Computed values

Task: estimate the r2SCAN result for the (10-11) surface of LaMn6Sn4Ge2 (space group P6/mmm) (8.1 Å film) (remark: doubtful).
Answer: surface energy 0.90 J/m2

Task: estimate the r2SCAN+SOC result for tetragonal MoW₅ (space group P4/mmm, no. 123).
Answer: volume 15.9 Å³/atom

Task: estimate the rev-vdW-DF2 result for orthorhombic TiW₂HfO₈ (space group Imm2, no. 44).
Answer: density of states within about 0.4 eV of the Fermi level 0.414 states/eV per atom

Q: What does r2SCAN+D3(BJ)-ATM give for the I_{Se} defect (site 5 of 5) in monoclinic Zn₅MgSSe₅ (space group Pm, no. 6) (1 out of 10)?
A: The calculated widest gap near the Fermi level is 2.037 eV and the calculated gap between filled and empty levels is 0.000 eV.

Q: What does SCAN give for tetragonal TaInO₄ (space group I4₁md, no. 109)?
A: The calculated widest gap near the Fermi level is 3.183 eV and the calculated gap between filled and empty levels is 3.183 eV.

Task: estimate the HSE06 result for the Ti_{Ta} defect in tetragonal AuIr₂Ta₂ (space group P4/mbm, no. 127) (25% Ti substitution).
Answer: density of states within about 0.4 eV of the Fermi level 0.417 states/eV per atom

Q: What does rev-vdW-DF2 give for a two-dimensional crystal of monoclinic VTeI (space group P2₁/m, no. 11) (1L nanosheet)?
A: The calculated band gap is 0.45 eV.

Task: estimate the OFR2 result for trigonal Fe₂RuCa₂BaO₉ (space group P3m1, no. 156).
Answer: density of states within about 0.4 eV of the Fermi level 0.360 states/eV per atom, spin polarisation near the Fermi level 18.08 % and largest spin moment on one atom 3.099 μB

Task: estimate the r2SCAN result for Sc substituting for Ti (site 2 of 2) in La4Ti3O12 (space group R-3) (1 in 6).
Answer: lattice constant a 5.600 Å, lattice constant c 26.19 Å, mean distance from the doped site to its 6 nearest neighbours 2.081 Å and change in volume per atom 1.280 %

Q: What does PBEsol give for Ti3Mo2Al (space group P4/mmm)?
A: The formation energy is -0.24 eV/atom.

Task: estimate the PBEsol result for the Mo_{Sb} defect in orthorhombic Sc₂SbSe (space group Pnma, no. 62) (1 out of 8).
Answer: substitution energy 4.52 eV

Task: estimate the PBEsol result for the (010) surface of Rb2Cu2ZrS4 (space group C2/m) (5.7 Å film).
Answer: surface energy 0.60 J/m2